Simulation summary

HSE03 predicts that monoclinic Ti2VC2N in C2/m (remark: doubtful: the cell and its end members may not have kept one structure) has an energy of mixing from Ti3C2N and V3C2N in the Immm structure of 16.96 meV/atom.